First-principles data

[MACE-MPA-0 (machine-learned potential)] CoNiGeSi [Pmn2_1, No. 31]: B0 = 161 GPa
[SevenNet-l3i5 (machine-learned potential)] Zr5CN4 [I4/mmm, No. 139]: B0 = 242 GPa
[GGA-PBE] ScBS3 [R-3c]: B0 = 71 GPa
[GGA-PBE] MgCu2TiO4 [C2/m, No. 12]: B0 = 130 GPa